Computed values

Formula & Space group & System & Functional & Remark & Result \\
\hline
Cu2PdSn & P4/mmm & - & DFT (PBEsol) & - & crystallographic density Dx 10.10 g cm⁻³; mean nearest-neighbor separation 2.732 Å; average distance from Pd to its 12 nearest neighbors 2.735 Å; average distance from Cu to its 12 nearest neighbors 2.735 Å \\
Sn3SeTeS & C2 & - & DFT (PBEsol) & - & mean atomic volume 27.0 Å³ per atom \\
Cs2TiF4Cl2 & C2/m & pressurized to 2 GPa & vdW-DF-cx & - & computed band gap 3.19 eV \\
In3AlP4 & Pm & - & CHGNet 0.3.0 (machine-learned potential) & - & mean atomic volume 24.5 Å³ per atom \\
XeBr2 & I4/mmm & - & DFT-LDA & doubtful & average electron effective mass 0.36 m_0 \\
Al2NP & Pmn2_1 & cell parameters taken from Ga2NP & r2SCAN-L & - & computed band gap 0.53 eV \\
Y2CoGe3 & Cm & - & DFT (PBEsol) & - & mean atomic volume 18.5 Å³ per atom \\
Ti3NbC4 & R-3m & - & r2SCAN meta-GGA & - & phonon-induced electrical resistivity parallel to the basal plane at room temperature 22.80 uOhm cm; c-axis electron-phonon resistivity at room temperature 19.15 uOhm cm; λ 0.473; electron mean free path λ (300 K) 6.698 nm \\